Task: estimate the DFT-r2SCAN result for a-Ru₅₀Ti₅₀ (non-spin-polarized, neighbour cutoff = sum of covalent radii + 0.45 Å) (remark: a learned potential made the glass).
Answer: mean Ru-Ru distance 2.91 Å, mean Ru-Ti distance 2.73 Å and mean Ti-Ti distance 3.10 Å